First-principles data

## PdNi2Sn4 (R-3m)
DFT (PBEsol) results
volume per atom: 18.8 Å3/atom